{"compound": "As3 Be4 Na1", "space_group": "R3̄m", "method": "SCAN+rVV10", "formation energy per atom [eV/atom]": -0.29}
{"compound": "Al3 As3 Ga1 Sb1", "space_group": "P3m1", "method": "DFT (r2SCAN)", "formation energy per atom [eV/atom]": -0.45}
{"compound": "C2 Hf1 Nb3 P2", "space_group": "P3m1", "method": "AM05", "formation energy per atom [eV/atom]": -0.94}
{"compound": "Hf4 Se5 Te5 Ti1", "space_group": "P3m1", "method": "hybrid DFT (HSE06)", "remark": "doubtful: it includes the strain energy of another functional's geometry", "formation energy per atom [eV/atom]": -1.21}
{"compound": "Ni2 Sb2 Sr1", "space_group": "I4/mmm", "method": "hybrid DFT (HSE06)", "remark": "doubtful: it includes the strain energy of another functional's geometry", "formation energy per atom [eV/atom]": -0.62}
{"compound": "Cr1 Fe3 V8", "space_group": "C2/m", "method": "MACE-MPA-0 (machine-learned potential)", "formation energy per atom [eV/atom]": -0.07}
{"compound": "Cd2 Pb1 Se2 Te1", "space_group": "P3m1", "method": "SCAN", "formation energy per atom [eV/atom]": -0.49}
{"compound": "Au5 Zn3", "space_group": "P4/mmm", "method": "MACE-MPA-0 (machine-learned potential)", "formation energy per atom [eV/atom]": -0.18}
{"compound": "Co2 Fe1 Mn1 Pd8", "space_group": "P3̄1m", "method": "DFT (PBEsol)", "formation energy per atom [eV/atom]": 0.00}
{"compound": "Pt1 Ti1", "space_group": "P4/nmm", "method": "optB86b-vdW", "remark": "doubtful: it includes the strain energy of another functional's geometry", "formation energy per atom [eV/atom]": -0.78}
{"compound": "Ge1 Y1 Zr1", "space_group": "P4/nmm", "method": "DFT (r2SCAN)", "formation energy per atom [eV/atom]": -0.83}
{"compound": "Fe4 Nb1 Ta4 V3", "space_group": "P2/m", "method": "vdW-DF2", "formation energy per atom [eV/atom]": -0.07}
{"compound": "Co2 Cu3 Mo3", "space_group": "P6̄2m", "method": "DFT (PBEsol)", "formation energy per atom [eV/atom]": 0.21}
{"compound": "Hf1 Ir3 Y2", "space_group": "P4/mmm", "method": "PET-MAD-S 1.6 (machine-learned potential)", "formation energy per atom [eV/atom]": -0.96}
{"compound": "Al1 Cd7", "space_group": "Fm3̄m", "method": "PET-OMat-S (machine-learned potential)", "formation energy per atom [eV/atom]": 0.06}
{"compound": "MgPd5Al4", "space_group": "P4/mmm", "method": "hybrid DFT (HSE06)", "formation energy per atom [eV/atom]": -1.03}